Formula & Case & Method & Remark & E$_{c}$ (intrinsic, max. path slope, forward) [MV/cm] & Theoretical intrinsic coercivity from the steepest slope of the polarization-reversal path, backward [MV/cm] \\
\hline
ferroelectric Pca21-phase ZrO$_{2}$ with uncompensated V_O (3.12% of O sites) & biaxially strained (0%) (111) film, Zr$_{32}$O$_{62}$ cell, single-domain reversal with the polar and non-polar spacer layers swapping roles & r2SCAN & the same calculation in r2SCAN+rVV10 missed its lab check; real films switch at far lower fields & 10.9 & 7.2 \\
wurtzite AlN with Li on 4.17% of the cation sites and Ta on 4.17% of the cation sites & stress-free, one quasi-random Al44Li2Ta2N48 cell, uniform polarization reversal through the layered hexagonal structure & r2SCAN & the same calculation in r2SCAN+rVV10 missed its lab check; real films switch at far lower fields & 23.9 & 22.2 \\
polar Pca2₁ phase of HfO$_{2}$ with 6.25 cat.% Sr and compensating vacancies on 3.12% of O sites & (001) film with ε$_{xx}$ = ε$_{yy}$ = -2% in the film plane, one Hf$_{30}$Sr$_{2}$O$_{62}$ SQS supercell, homogeneous reversal, former spacer layers carrying the polarization afterwards and former polar layers acting as spacers & r2SCAN+rVV10 & this method missed its lab check; real films switch at far lower fields & 10.5 & 4.1 \\
N-doped Pca2₁ Hf$_{0.5}$Zr$_{0.5}$O$_{2}$ with N substituting on 3.12% of the anion sublattice and compensating O vacancies on 1.56% of O sites & (111) layer under equibiaxial strain of -2%, one Hf$_{16}$Zr$_{16}$O$_{61}$N$_{2}$ special quasi-random cell, domain-wall-free polarization reversal through the tetragonal phase & LDA & the same calculation in r2SCAN+rVV10 missed its lab check; the tetragonal structure is distorted; real films switch at far lower fields & 9.2 & 7.4 \\
polar Pca2₁ phase of ZrO$_{2}$ with 6.25 cat.% Nd and compensating vacancies on 1.56% of O sites & (001) film with ε$_{xx}$ = ε$_{yy}$ = -2% in the film plane, one Zr$_{30}$Nd$_{2}$O$_{63}$ SQS supercell, homogeneous reversal, former spacer layers carrying the polarization afterwards and former polar layers acting as spacers & r2SCAN+rVV10 & this method missed its lab check; real films switch at far lower fields & 8.8 & 4.4 \\
polar orthorhombic (Pca21) ZrO2 with Mg on 6.25% of the cation sites and Mo on 6.25% of the cation sites & stress-free, one quasi-random Zr28Mg2Mo2O64 cell, uniform polarization reversal with oxygen crossing the cation planes, through Pbcm & PBEsol & the same calculation in r2SCAN+rVV10 missed its lab check; real films switch at far lower fields & 13.7 & 12.7 \\
polar orthorhombic (Pca21) ZrO2 with Y on 12.5% of the cation sites and compensating vacancies on 3.12% of the O sites & (001) film at +2% biaxial strain, one quasi-random Zr28Y4O62 cell, uniform polarization reversal with the polar and spacer layers swapping roles & r2SCAN+rVV10 & this method missed its lab check; a more distorted form of the stress-free polar phase is lower; real films switch at far lower fields & 4.8 & 3.5 \\
polar Pca2₁ phase of HfO$_{2}$ with 6.25 cat.% Na and compensating vacancies on 4.69% of O sites & zero external stress, single Hf$_{30}$Na$_{2}$O$_{61}$ SQS cell, concerted ferroelectric switching via tetragonal geometry & r2SCAN+rVV10 & this method missed its lab check; the path passes a structure below both polar states; the tetragonal structure is distorted; real films switch at far lower fields & 9.1 & 13.3 \\